Simulation summary

PBEsol (partly with r2SCAN force constants) + T-matrix and Boltzmann transport gives the point defect B_C in β-SiC (-1 charge state, 1 × 10²⁰ defects per cm³, excluding phonon scattering by free carriers) (remark: the same calculation in r2SCAN missed its lab check on dopants that give free carriers; the change in the bonds probably reaches beyond the atoms calculated) an average phonon-defect scattering rate at 2 THz due to the mass difference only of 0.00014 ns⁻¹, an average phonon-defect scattering rate at 3 THz due to the mass difference only of 0.00071 ns⁻¹, an average phonon-defect scattering rate at 4 THz due to the mass difference only of 0.0024 ns⁻¹, an average phonon-defect scattering rate at 6 THz due to the mass difference only of 0.014 ns⁻¹, an average phonon-defect scattering rate at 8 THz due to the mass difference only of 0.065 ns⁻¹ and an average phonon-defect scattering rate at 12 THz due to the mass difference only of 0.065 ns⁻¹.